First-principles data

crystal; symmetry; case; method; remark; result
non-crystalline InGaZnO₄ formed by cooling at 270 kelvin per picosecond; -; "Ga atom (bonded to 4 O; 3.54 Å from the defect) at interstitial H (charge -1; as a hydroxyl; nearest metals Ga at 2.2 Å, Ga at 2.3 Å, Ga at 2.6 Å, Zn at 2.7 Å and Ga at 2.8 Å)"; LAK on r2SCAN geometries; "such values missed their lab check; a learned potential made the glass; metals trap two of the electrons, and in HSE06 such forms are almost never as stable as charge +1; includes a lasting rearrangement of the glass"; ⁷¹Ga NMR quadrupolar coupling parameter C_Q 11.4 MHz
otherwise H-covered Si(111); -; reaction SnCl4(g) → SnCl3* + Cl* (dissociative adsorption) at two neighbouring top atoms (bare Si and bare Si), 1.15 nm² cell; r2SCAN+rVV10; "this method missed its lab check on barriers; no saddle was found"; reaction barrier referenced to the starting point of the path 0.00 eV
alpha-quartz SiO₂; P3₂21, trigonal; iridium substituting for silicon, charge +2, spin 1/2, about C2 symmetry, nucleus: Si with 4 O at 1.58 to 1.74 Å, 3.2 Å from the atom with the most spin, mean of 2 alike; DD-PBE0 on HSE06 geometries; -; Voronoi spin population of the atom 0.002 electrons
CH₃C(CH₃)O adsorbed on the Al-terminated Al₃Ti(110) surface; -; -; r2SCAN+rVV10//rev-vdW-DF2; the same calculation in rev-vdW-DF2 missed its lab check on binding energies; "harmonic-oscillator adsorption free energy at 10 Pa, 200 °C 0.19 eV; harmonic-oscillator adsorption free energy at 10 Pa, 300 °C 0.48 eV; harmonic-oscillator adsorption free energy at 10 Pa, 400 °C 0.76 eV"